Computed values

| formula | symmetry | case | method | optical dielectric constant ε_∞ with the gap opened to match HSE06 | static permittivity ε_s (HSE06-corrected band gap) |
|---|---|---|---|---|---|
| Au3CsS2 | P-3m1, No. 164 | carriers: holes | PBEsol, with the gap widened to HSE06's | 5.5 | 8.3 |
| KInO2 | P63/mmc | carriers: electrons | PBEsol, with the gap widened to HSE06's | 3.5 | 10.2 |